First-principles data

## Ca2PdPt3 (R-3m, No. 166)
DFT (LDA) results
density of states within about 0.4 eV of the Fermi energy: 0.570 states/eV per atom

## ordered Mg0.5Zn0.5 (Cmmm, No. 65)
DFT-PBEsol results
density of states within about 0.4 eV of the Fermi energy: 0.312 states/eV per atom
free-carrier plasma energy averaged over all directions: 7.991 eV
product of resistivity and electron mean free path, averaged over directions: 8.973 10⁻¹⁶ Ω m²